We ran DFT (LDA) on ordered Pt$_{2}$Si$_{0.5}$Ge$_{2.5}$ (Imm2, #44) (remark: doubtful: it includes the strain energy of another functional's geometry) and found that its energy of formation is 0.16 eV per atom.
When SnGeSi$_{2}$O$_{8}$ (Cmm2, #35) is calculated with DFT (LDA) (remark: doubtful: it includes the strain energy of another functional's geometry), the energy of formation is -2.39 eV per atom.
When Ge2Si3C3Sn2 (P3m1) (+0.5% biaxial strain in the (0001) plane) is calculated with rev-vdW-DF2, the lattice constant a is 3.302 Å, the lattice constant c is 17.80 Å, the density is 4.968 g/cm³, the mean distance to the nearest neighbour is 2.087 Å, the shortest distance from Ge to its first shell of neighbours is 2.324 Å and the longest distance from Ge to its first shell of neighbours is 2.729 Å.
We ran MACE-MPA-0 (machine-learned potential) on Ta$_{2}$TiCN$_{2}$ (Pm, #6) and found that its shear modulus (Hill average) is 90.46 GPa, its Young's modulus (Hill average) is 241.6 GPa, its Poisson's ratio (Hill average) is 0.335, its longitudinal speed of sound in a polycrystal is 5.773 km/s, its transverse speed of sound in a polycrystal is 2.874 km/s and its elastic Debye temperature is 427.0 K.